First-principles data

Q: What does DFT-PBEsol give for orthorhombic Ca$_2$Cu$_2$Ga (Immm, orthorhombic) (relaxed using the r2SCAN functional, a the shortest axis and c the longest)?
A: The product ρλ of resistivity and mean free path (constant mean free path, along a) is 10.5 ×10⁻¹⁶ Ω m², the product ρλ of resistivity and mean free path (constant mean free path, along b) is 15.4 ×10⁻¹⁶ Ω m², the product ρλ of resistivity and mean free path (constant mean free path, along c) is 29.6 ×10⁻¹⁶ Ω m² and the product ρλ of resistivity and mean free path (constant mean free path, from the conductivity's mean over directions) is 15.5 ×10⁻¹⁶ Ω m².

Q: What does LC-ωPBE-D3(BJ)/SMD//B3LYP-D4 with no outer waters give for the aqueous-phase reaction [TiO(H$_2$O)$_5$]²⁺ + C$_5$H$_8$O$_2$ → [Ti(C$_5$H$_7$O$_2$)(OH)(H$_2$O)$_3$]²⁺ + 2 H$_2$O (ligand, in any protonation state: acetylacetonate) (remark: not checked against measurements, and ωB97M-V/SMD's mean absolute error on binding constants is 8.1 log units)?
A: The log10 of the equilibrium constant at 25 °C is 0.2.

Q: What does harmonic transition-state theory on optB88-vdW//rev-vdW-DF2 give for the reaction Ru(tmm)* + O* → Ru(CH2C(CH)CH2)* + OH* on Ru(10-15) (tmm: trimethylenemethane) (remark: the same calculation in rev-vdW-DF2 missed its lab check on barriers)?
A: The log10 of the forward rate constant in s⁻¹ (200 °C, per site at unit coverages) is -6.7, the log10 of the forward rate constant in s⁻¹ (300 °C, per site at unit coverages) is -3.3, the log10 of the forward rate constant in s⁻¹ (400 °C, per site at unit coverages) is -1.0 and the log10 of the backward rate constant in s⁻¹ (300 °C, per site at unit coverages) is -0.8.

Task: estimate the PBE0-D3(BJ) on r²SCAN+rVV10 geometries result for one He atom in a-Si$_3$N$_4$ (at the migration bottleneck of one glass model, inside a ring with 5 Si and 5 N members, centred 1.91 Å from the nearest atom before gas insertion, tightest contact 2.10 Å from guest He to host N) (remark: not checked against measurements; a learned potential made the glass).
Answer: barrier to permeation (highest point of the easiest path through the glass, relative to the free gas) 1.43 eV and barrier to diffusion (highest point of the easiest path through the glass, relative to the lowest site) 1.37 eV

Q: What does LAK on r²SCAN geometries give for an O atom (bonded to 1 In and 2 Ga; 3.44 Å from the defect) at an O vacancy (charge 0; the missing O was bonded to 2 In, 1 Ga and 1 Zn; nearest metals Zn at 1.5 Å, Ga at 1.6 Å, In at 2.3 Å, In at 2.6 Å and Zn at 3.8 Å) in InGaZnO$_4$ in a low-density amorphous state at 5.53 g/cm³ (remark: such values missed their lab check; a learned potential made the glass)?
A: The quadrupole coupling C_Q of ¹⁷O is 3.86 MHz.

Q: What does DFT-PBEsol give for the band of the umbrella of CH3 bonded to Si (3 modes per cell) at the reacting site after the step Si-H* + SiMe3(NMe2) → Si-SiMe3* + HNMe2 on H-saturated Si(100)-2×1 (two H per dimer, one on each Si) (simulation cell of 1.2 nm²) (remark: not checked against measurements; the product may have lower forms; rough, from few k-points)?
A: The infrared intensity (per cell, summed over both in-plane directions) is 41 km/mol.

Q: What does DFT-PBEsol give for a rutile cell of 12 TiO$_2$ formula units with 2 Ti replaced with Al and 1 O atom removed (min-energy config. found, stress = 0, SG Pm) (remark: not checked against measurements)?
A: The lowest zone-center optical phonon (35-atom cell, no LO-TO splitting) is 32 cm-1 and the highest zone-center optical phonon (35-atom cell, no LO-TO splitting) is 822 cm-1.

Q: What does r²SCAN molecular dynamics give for the recoil ejection of F from the surface of rearranged form of amorphous SiO2 with OH, then modified (added HF: 0.7 per nm²) (PKA: F with 1 F–Si bond to the surface, depth from topmost atom: 1.47 Å, direction: outward normal, cell: 1.45 nm², temperature: 0 K) (remark: not checked against measurements; a learned potential made the glass; from the kinematics of one elastic head-on hit from behind, so not a sputtering threshold)?
A: The minimum He ion energy to give the threshold recoil is 15.1 eV, the minimum Ne ion energy to give the threshold recoil is 8.72 eV, the minimum Ar ion energy to give the threshold recoil is 9.97 eV, the minimum Kr ion energy to give the threshold recoil is 14.5 eV, the minimum Xe ion energy to give the threshold recoil is 19.7 eV and the minimum electron energy to give the threshold recoil is 70.5 keV.

Q: What does PBE0-D3(BJ)//ωB97X-D3(BJ) give for the gas-phase electron-impact dissociative ionization e + SnCl(NH$_2$)$_3$ → SnCl(NH$_2$)$_2$⁺ + NH$_2$ + 2e (remark: not checked against measurements)?
A: The thermochemical threshold energy at 0 K is 10.26 eV.

Task: estimate the PBE0-D3(BJ)//ωB97X-D3(BJ) result for the gas-phase dissociation ZnH(NHtBu) → Zn(NHtBu) + H (remark: not checked against measurements).
Answer: bond dissociation energy at 0 K 3.34 eV

Q: What does optB88-vdW//rev-vdW-DF2 give for the reaction Mo(C6H6)(CO)3* → Mo(cyclo[CCHCHCHCHCH])(CO)3* + H* on Mo(110) precovered with 11.4 O per nm² (A = 1.75 nm²) (remark: this method puts whole depositions too far uphill; the layer rearranges into a higher form than its reference, and a lower one may exist; the layer has a lower arrangement that the search missed)?
A: The reaction energy (each species adsorbed separately) is 0.41 eV.

Task: estimate the PBEsol ΔSCF on r²SCAN+rVV10 geometries result for a Cl atom (in Cl2Hf; bonded to Hf) of the adsorbed product of the step O-H* + O-HfCl3* → (O)2HfCl2* + HCl (earlier: HfCl4 binds at O-H and loses Cl as HCl) on hydroxylated α-Al$_2$O$_3$ (0001) facet with bridge-bonded OH at a surface concentration of 15.3/nm² (0.73 nm⁻² coverage) (remark: its lab check passed, but had no case like this; the product may have lower forms).
Answer: core-level Cl 2p3/2 binding energy (from the vacuum level of the adsorbate-free surface, calibrated to one measured line) 202.38 eV

Task: estimate the DFT-r2SCAN result for wurtzite-structure AlN with an overall cation-site Sc fraction of 25% and the dopants placed only in every other basal plane (zero stress, Al$_{36}$Sc$_{12}$N$_{48}$ supercell, homogeneous polarization switching via the layered hexagonal phase) (remark: the same calculation in r2SCAN+rVV10 missed its lab check; real films switch at far lower fields).
Answer: intrinsic coercive field from the path's steepest slope (forward) 21.8 MV/cm and intrinsic coercive field from the path's steepest slope (backward) 21.8 MV/cm

Q: What does optB88-vdW//r²SCAN+rVV10 give for tetrakis(dimethylamido)hafnium adsorbed on a full inhibitor layer of iodoethane (bound by EtI → C2H5* + I*; 1.7 per nm²) on amorphous HfO2 with 6.7 OH per nm² (1.19 nm² cell) (remark: not checked against measurements; crowded by its periodic images; includes a rearrangement of the surface; one patch of a glass that a learned potential made)?
A: The molecular adsorption energy (negative if bound) is -1.02 eV.

Task: estimate the HSE06 on r²SCAN+rVV10 geometries result for a free-standing (100) film of 6 cation layers cut from monoclinic (P21/c) ZrO2 (at -3% biaxial strain, bare) (remark: not checked against measurements).
Answer: surface energy (mean of both faces, relative to the equally strained crystal) 1.71 J/m2, energy relative to the bulk monoclinic (P21/c) phase without strain 537.7 meV per cation, energy of the equally strained crystal that it was cut from relative to the bulk monoclinic (P21/c) phase without strain 73.6 meV per cation and magnitude of the difference between its faces' vacuum levels 0.00 eV

Q: What does r²SCAN-D4//ωB97X-D3(BJ) give for the gas-phase dissociative ionization e⁻ + ZrCp2Cl → ZrCp2⁺ + Cl + 2 e⁻ (remark: not checked against measurements)?
A: The thermochemical threshold energy at 0 K is 10.53 eV.